Computed values

Crystal; Space group; System; Theory; Remark; Energy of formation [eV]
La2Pt4SnSi3; P-4m2; neutral La antisite on the Pt site (La_Pt) (site 1 of 3), 30-atom cell, from the pure elements; OFR2; doubtful: it includes the strain energy of another functional's geometry; 2.51
Sn3GeO8; Cm; neutral Ge antisite on the Sn site (Ge_Sn) (site 3 of 3), 36-atom cell, from the pure elements; DFT (LDA); doubtful: it includes the strain energy of another functional's geometry; -0.01
HfTaB4; P6/mmm; neutral Hf-on-Ta antisite, 54-atom cell, from the pure elements; DFT-PBEsol; -; -1.12
Ca3YPt4; I4/mmm; neutral Ca monovacancy (V_Ca) (8-fold site), 32-atom cell, from the pure elements; DFT-r2SCAN; doubtful; 3.32
Mo3Ir2Cu3; R32; neutral Ir vacancy, 32-atom cell, from the pure elements; r2SCAN+SOC; doubtful: it includes the strain energy of another functional's geometry; 3.13
TiTa2W5; I4/mmm; neutral Ti vacancy, 32-atom cell, from the pure elements; DFT-PBEsol; -; 4.43
Ca2PbI6; P-31m; neutral native I interstitial (I_i), 27-atom cell, from the pure elements; r2SCAN+rVV10; doubtful; 1.50
HfZrCu6; Pmm2; neutral Cu vacancy (site 3 of 4), 32-atom cell, from the pure elements; DFT-HSE06; doubtful: it includes the strain energy of another functional's geometry; 0.84
InGaAl2P4; Pmm2; neutral In-on-Ga antisite, 64-atom cell, from the pure elements; MACE-MPA-0 (machine-learned potential); -; 0.45
ScNb2Si2; P4/mbm; neutral Si monovacancy (V_Si), 30-atom cell, from the pure elements; PET-OMat-S (machine-learned potential); -; 3.23
HfTiNi2Ge4; P4mm; neutral native Ti interstitial (Ti_i), 32-atom cell, from the pure elements; SCAN+rVV10; doubtful: it includes the strain energy of another functional's geometry; 1.07
K2CuIrH6; P-3m1; neutral Ir vacancy, 60-atom cell, from the pure elements; DFT (LDA); doubtful: it includes the strain energy of another functional's geometry; 5.01
Cu6InO8Cl; Fm-3m; neutral Cu monovacancy (V_Cu), 32-atom cell, from the pure elements; DFT-r2SCAN; -; 2.78
TiBiAl2O6; R3; neutral Ti vacancy, 40-atom cell, from the pure elements; DFT-PBEsol; -; 1.62
V5MnSi2; P-4m2; neutral V vacancy (site 2 of 2), 32-atom cell, from the pure elements; DFT-r2SCAN; -; 3.00
Ta4CuGa; I422; neutral Cu monovacancy (V_Cu), 24-atom cell, from the pure elements; DFT-PBEsol; -; 2.34
Mo2Ir5Pt; Amm2; neutral Mo vacancy (site 1 of 2), 32-atom cell, from the pure elements; SCAN+rVV10; doubtful: it includes the strain energy of another functional's geometry; 2.60
LaRhSi2; P21/m; neutral Rh antisite on the Si site (Rh_Si) (3-fold site), 32-atom cell, from the pure elements; r2SCAN+rVV10; doubtful: it includes the strain energy of another functional's geometry; 0.03
Au7Al3; P63mc; neutral Al antisite on the Au site (Al_Au) (12-fold site), 40-atom cell, Al-rich; DFT-HSE06; doubtful: it includes the strain energy of another functional's geometry; -0.19
PdNi7Ge2Si6; Pm; neutral Ni vacancy (next to 2 Ni, 2 Pd and 6 Si), 32-atom cell, from the pure elements; DFT-r2SCAN; -; 2.24
TaWSe3Te; Imm2; neutral W vacancy, 24-atom cell, from the pure elements; DFT-HSE06; doubtful: it includes the strain energy of another functional's geometry; 3.52
magnesium indium selenide; Fd-3m; neutral native Se interstitial (Se_i), 28-atom cell, from the pure elements; DFT-HSE06; doubtful: it includes the strain energy of another functional's geometry; 1.54
YSc5N6; P4/mmm; neutral Y antisite on the Sc site (Y_Sc) (site 3 of 3), 48-atom cell, from the pure elements; r2SCAN+D3(BJ)-ATM; -; 0.84
Sr9In3O2; P-3m1; neutral In interstitial, 28-atom cell, from the pure elements; PBEsol+D3(BJ); doubtful: it includes the strain energy of another functional's geometry; 1.84
Cd8SSeTe6; Cm; neutral Te monovacancy (V_Te) (site 5 of 6), 32-atom cell, from the pure elements; DFT-r2SCAN; -; 2.84
HfIr2Zn; Fm-3m; neutral Hf vacancy, 32-atom cell, from the pure elements; LDA+SOC; doubtful: it includes the strain energy of another functional's geometry; 5.78
Cd4S3Se; Pm; neutral S vacancy (site 3 of 3), 32-atom cell, from the pure elements; MACE-MPA-0 (machine-learned potential); -; 2.72
MgZn5S5Se; P3m1; neutral Se monovacancy (V_Se), 48-atom cell, from the pure elements; DFT-r2SCAN; -; 3.83
LaNi8P2; C2/m; neutral Ni monovacancy (V_Ni) (next to 9 Ni and 1 P), 33-atom cell, from the pure elements; DFT-HSE06; doubtful: it includes the strain energy of another functional's geometry; 1.25
Pb2SnSeTe2; P1; neutral Te vacancy (site 2 of 4), 24-atom cell, from the pure elements; DFT-PBEsol; doubtful; 1.90
Zn6S3Se2Te; P3m1; neutral S monovacancy (V_S) (site 3 of 3), 36-atom cell, from the pure elements; DFT-PBEsol; -; 3.71
TiTaCo2Al4; Pmm2; neutral Ti monovacancy (V_Ti), 32-atom cell, from the pure elements; DFT-PBEsol; -; 3.45